| Crystal | Symmetry | Theory | V/N [Å³/atom] |
|---|---|---|---|
| MoMn4B5 | No. 63 | DFT-r2SCAN | 8.9 |